CCSD(T)//ωB97X-D3(BJ) run on dissociation of WSF4 into WF4 and S in the gas phase (remark: not checked against measurements) finished: bond dissociation energy at 0 K = 4.85 eV
r²SCAN-D4//ωB97X-D3(BJ) run on the gas-phase dissociation ReOF5 → ReF5 + O (remark: not checked against measurements) finished: bond dissociation energy at 0 K = 5.59 eV
r²SCAN-D4//ωB97X-D3(BJ) run on dissociation of ZrCl(OH)3 into Zr(OH)3 and Cl in the gas phase (remark: not checked against measurements) finished: bond dissociation energy at 0 K = 5.14 eV
ωB97M-V//ωB97X-D3(BJ) run on gas-phase dissociation BH(NHMe)2 → BH(NHMe) + NHMe (remark: not checked against measurements) finished: bond dissociation energy at 0 K = 5.30 eV
CCSD(T)//ωB97X-D3(BJ) run on AsH2 + OH dissociation channel of the isolated AsH2(OH) molecule (remark: not checked against measurements) finished: bond dissociation energy at 0 K = 3.27 eV
PBE0-D3(BJ)//ωB97X-D3(BJ) run on gas-phase dissociation Ge(allyl)Me3 → Ge(allyl)Me2 + CH3 (remark: not checked against measurements) finished: bond dissociation energy at 0 K = 3.31 eV
PBE0-D3(BJ)//ωB97X-D3(BJ) run on gas-phase dissociation AsH2(NHMe) → AsH2 + NHMe (remark: not checked against measurements) finished: bond dissociation energy at 0 K = 2.42 eV
PBE0-D3(BJ)//ωB97X-D3(BJ) run on dissociation of SbFCl2 into SbCl2 and F in the gas phase (remark: not checked against measurements) finished: bond dissociation energy at 0 K = 4.48 eV
r²SCAN-D4//ωB97X-D3(BJ) run on dissociation of MoH2Cl into MoH2 and Cl in the gas phase (remark: not checked against measurements) finished: bond dissociation energy at 0 K = 4.01 eV
r²SCAN-D4//ωB97X-D3(BJ) run on gas-phase dissociation SiCl3(dmp) → SiCl3 + dmp, dmp: 3-dimethylaminopropyl (remark: not checked against measurements) finished: bond dissociation energy at 0 K = 3.57 eV
ωB97M-V//ωB97X-D3(BJ) run on gas-phase dissociation Htriaz → CH3CHNNNHCH(CH3)2 + CH3, parent molecule: 1,3-diisopropyltriazene (remark: not checked against measurements) finished: bond dissociation energy at 0 K = 2.96 eV
ωB97M-V//ωB97X-D3(BJ) run on dissociation of HfF3Cl into HfF3 and Cl in the gas phase (remark: not checked against measurements) finished: bond dissociation energy at 0 K = 5.33 eV
ωB97M-V//ωB97X-D3(BJ) run on the gas-phase dissociation HfOI2 → HfOI + I (remark: not checked against measurements) finished: bond dissociation energy at 0 K = 3.58 eV
CCSD(T)//ωB97X-D3(BJ) run on gas-phase dissociation PtMe → Pt + CH3 (remark: not checked against measurements; a ground state's spin is unsure) finished: bond dissociation energy at 0 K = 2.97 eV
r²SCAN-D4//ωB97X-D3(BJ) run on ReO2 + OH dissociation channel of the isolated ReO2(OH) molecule (remark: not checked against measurements) finished: bond dissociation energy at 0 K = 5.17 eV
ωB97M-V//ωB97X-D3(BJ) run on dissociation of HfCl2(OH)2 into HfCl(OH)2 and Cl in the gas phase (remark: not checked against measurements) finished: bond dissociation energy at 0 K = 5.35 eV